AlOF [Pmn21] was studied in r2SCANh, where its magnetic moment per atom equals 0.00 μB/atom.
FeCl2 [P42/nmc] was studied in r2SCAN+U+rVV10, where its calculated lowest direct bandgap equals 2.92 eV.
monoclinic (Se₂S₆)(I₂) [C2/c] was studied in r2SCAN, on the structure from r2SCAN+rVV10, of the electrons alone, at long wavelengths, where its r2SCAN refractive index equals 2.429 and its r2SCAN birefringence equals 1.232.
Within rev-vdW-DF2, orthorhombic HgH₂ [Cmc2₁] is found to have a ΔHf of 0.35 eV atom⁻¹.